Simulation summary

Cs4RbCuSb2 in R-3m, +2% strain along [1-100], no Poisson relaxation by r²SCAN => conduction-band effective mass 0.22 m_0
rhombohedral LaAlO3 in R-3c, [1-100]–[11-20] shear strain: +2.4% by PBEsol+D3(BJ) => conduction-band effective mass 0.63 m_0
Mg2Zn3S5 in Imm2, +0.5% uniaxial strain along [010] by PBEsol => conduction-band effective mass 0.20 m_0
C4H12Si in Pnma by LDA => conduction-band effective mass 0.60 m_0
HfO2 in Pa-3 by M06-SX => conduction-band effective mass 0.63 m_0
LiS in P63/mmc, +4.5% biaxial strain in the (0001) plane, other dimensions held by PBEsol => conduction-band effective mass 0.68 m_0
Al8PAs5Sb2 in R3m, (11-20) in-plane biaxial strain of +1% by PBEsol (remark: doubtful: the gap is so narrow that the bands may be inverted) => conduction-band effective mass 0.34 m_0
NaS in Cmce, [100]–[010] shear strain: +0.75% by PBEsol (remark: doubtful: it relaxed to a cell whose proportions differ from the given one's by over 8%) => conduction-band effective mass 0.56 m_0
SrPbTeO6 in P312 by TASK => conduction-band effective mass 0.60 m_0
CsGaCdCl6 in P312 by r²SCAN => conduction-band effective mass 0.79 m_0
Hf2ZrS4Se2 in P-3m1 by r2SCAN+D3(BJ) => conduction-band effective mass 0.48 m_0
C8H6Se2 in P21/c, at p = 3 GPa by HSE06+D3 (remark: doubtful: two programs disagree under rVV10) => conduction-band effective mass 1.64 m_0